First-principles data

VFe2Sn2Pb (space group Cmmm) / GAM / electronic DOS in a window of about ±0.4 eV centered on the Fermi energy 0.809 states/eV per atom / spin polarisation in the vicinity of the Fermi level -9.59 % / maximum local spin moment 2.606 Bohr magnetons
Sr2Ag4Zn3In (space group P-4m2), point defect Zn_Ag⁰ (site 2 of 3), 30-atom simulation cell / OFR2 / electronic DOS in a window of about ±0.4 eV centered on the Fermi energy 0.476 states/eV per atom